First-principles data

HfTi3Ge4 (Pmmm, orthorhombic) was studied in DFT-r2SCAN, where its mass density equals 7.599 g cm⁻³, its mean distance to the closest neighbouring atom equals 2.630 Å, its a-axis length equals 3.749 Å, its lattice constant b equals 4.781 Å, its c-axis length equals 7.469 Å and its average Ge-site bond length (12 nearest neighbors) equals 2.906 Å.
carbon dioxide (CO2) (Pbcn, orthorhombic) (at a pressure of 1.5 GPa) was studied in vdW-DF2, where its conduction-band effective mass equals 0.73 m₀.
BaPdZn3 (Pm-3m, cubic) (at a pressure of 6 GPa) was studied in WC, where its cell volume per atom equals 21.1 Å³/atom.
HgCu8 (I4/mmm, tetragonal) was studied in DFT-r2SCAN, where its c33 equals 178.4 GPa, its c44 equals 70.66 GPa, its νH equals 0.362, its polycrystalline longitudinal sound velocity equals 4.449 km/s, its isotropic aggregate VS equals 2.069 km/s and its Debye temperature ΘD from the average sound velocity equals 299.0 K.
Ta3VC2P2 (P-3m1, trigonal) was studied in PET-MAD-S 1.6 (machine-learned potential), where its G_VRH equals 129.5 GPa, its VRH Young's modulus equals 322.4 GPa, its c11 equals 331.9 GPa, its c12 equals 128.3 GPa, its c13 equals 147.2 GPa and its c33 equals 398.1 GPa.
Within DFT-HSE06, Cd3Be3S2Se4 (P3m1, trigonal) is found to have a calculated band-gap energy of 2.08 eV.
Within DFT-r2SCAN, Co5NiSe8 (F-43m, cubic) (at the lattice parameters of Co5NiS8) is found to have a mean density of states in a window of roughly ±0.4 eV centred on EF of 0.449 states/eV per atom.
AuAl8 (I4/mmm, tetragonal) ((100)-plane biaxial strain: +1.5%, cell clamped out of plane) was studied in DFT-PBEsol, where its mean density of states in a window of roughly ±0.2 eV centred on EF equals 0.342 states/eV per atom, its E_strained − E_unstrained equals 4.637 meV atom⁻¹ and its average in-plane normal stress (+ tensile, − compressive) equals 2.921 GPa.
Cu3AsS4 (Pc) was studied in DFT-PBEsol, where its mean density of states in a window of roughly ±0.4 eV centred on EF equals 0.590 states/eV per atom and its configurational energy (Pmn21 ordering taken as zero) equals 59.11 meV atom⁻¹.
Within DFT-PBEsol, Na3AuTe2 (I4_132, cubic) is found to have a calculated band-gap energy of 2.08 eV.
Within HSE12, Hg2Cd3Se4Te (Imm2, orthorhombic) is found to have a calculated band-gap energy of 0.85 eV.
Within PET-OMat-S (machine-learned potential), K2NaSmCl6 (Fm-3m, cubic) is found to have a cell volume per atom of 31.9 Å³/atom.